## hydroxylated monoclinic ZrO2(-111) with 4.5 bridging OH nm⁻², H2O adsorbed on a full inhibitor layer of aniline (bound by aniline + OH* → C6H6N* + H2O; 2.3 per nm²), A = 1.33 nm² per cell
transition-state theory on ωB97M-V//r2SCAN+rVV10 results
remark: r2SCAN+rVV10 missed its lab check on layers' densities and losses
activation energy of non-dissociative desorption at 250 °C (Arrhenius): 0.84 eV
common logarithm of k_des in s⁻¹ for the molecularly adsorbed species leaving intact at 150 °C: 6.1
common logarithm of k_des in s⁻¹ for the molecularly adsorbed species leaving intact at 250 °C: 8.1
common logarithm of k_des in s⁻¹ for the molecularly adsorbed species leaving intact at 350 °C: 9.4
common logarithm of k_des in s⁻¹ for the molecularly adsorbed species leaving intact at 450 °C: 10.3

## titanium on the gallium site with added hydrogen near the interface of a-Al2O3 on a-InGaZnO4, 2.2 Å deep in a-InGaZnO4, measured from interface 1
r²SCAN results
remark: one site in one model; includes a wider rearrangement of the stack; not checked against measurements
binding energy of H relative to interstitial H at 4.7 Å into the amorphous InGaZnO4, positive for bound, E_F at the a-InGaZnO4 VBM: -0.32 eV
binding energy relative to interstitial H 4.7 Å into amorphous InGaZnO4, bound positive, midgap Fermi level of amorphous InGaZnO4: -0.32 eV
binding energy versus interstitial H 4.7 Å into amorphous InGaZnO4, positive if bound, n-type limit with E_F at the a-InGaZnO4 CBM: -0.32 eV

## a-InGaZnO4 obtained at a quenching rate of 270 K ps⁻¹, O atom (bonded to 1 In and 2 Ga; 4.00 Å from the defect) at an O vacancy (charge 0; the missing O was bonded to 1 In, 1 Ga and 2 Zn; nearest metals Ga at 1.7 Å, In at 1.8 Å, Zn at 2.5 Å, Zn at 2.6 Å and Ga at 3.4 Å)
LAK on r2SCAN geometries results
remark: such values missed their lab check; a learned potential made the glass
nuclear quadrupole coupling constant C_Q of ¹⁷O: 4.80 MHz

## A-type La2O3, H at an interstitial site (H(i)), spin magnetic moments of 1 and 0 μB in charge states 0 and -1, respectively, metastable in charge state 0
r²SCAN results
remark: one charge is never the lowest (negative U); such barriers missed their lab check, and real ones can be far lower
classical barrier to electron trapping by the defect in charge state 0, from configuration-coordinate curves: 0.72 eV

## reaction Rh(cod)(Cp)* + O* → Rh(cyclo[CH2CH2CHCHCH2CHCHCH])(Cp)* + OH* on Rh(211), cod: 1,5-cyclooctadiene
rev-vdW-DF2 results
remark: this method missed its lab check
barrier height from the separately adsorbed reactants: 1.24 eV

## α-quartz SiO2 (P3221), Au on Si's site, charge +1, spin 1, about C1 symmetry, nucleus: O with 1 Si at 1.65 Å and 1 Au at 1.87 Å, 1.87 Å from the atom with the most spin, the lower in isotropic coupling's size of 2 such
HSE06 results
p-orbital spin population in the atom's PAW sphere: 0.283 electrons

## the gas-phase reaction GeI3 → GeI2 + I
a collision-limit estimate on CCSD(T)//PBE0-D3(BJ) results
remark: not checked against measurements
log₁₀ of the upper-bound high-pressure-limit rate coefficient in s⁻¹ at 200 °C: 6.1
log₁₀ of the upper-bound high-pressure-limit rate coefficient in s⁻¹ at 300 °C: 7.9
log₁₀ of the upper-bound high-pressure-limit rate coefficient in s⁻¹ at 400 °C: 9.1

## SiMe4 adsorbed on hydroxylated monoclinic HfO2(-111), with 2.3 terminal OH, 2.3 bridging OH and 2.3 H2O per nm², coverage 0.76 per nm², intact
RPBE-D3//r2SCAN+rVV10 results
remark: not checked against measurements
energy of adsorption, negative when adsorption is favorable: -0.50 eV